Simulation summary

When the reaction Si-C + CH3OH → Si-OCH3 + H-C of one molecule with one Si-C bond in a-SiOC (9 at.% C, H-free, Si₄₂C₁₀O₆₄ supercell) (in the product, for one typical 1.95 Å Si–C bond, with the attacked Si bonded to 2 O and 2 C and the leaving C to 4 Si at 96°, 103° and 127° to the bond) is calculated with r2SCAN+rVV10 (remark: the glass is a bond-switching model), the distance from the attacked Si to the leaving C is 3.17 Å, the distance from the attacked Si to the molecule's O is 1.65 Å, the distance from the molecule's O to the transferred H is 1.76 Å and the distance from the leaving C to the transferred H is 1.09 Å.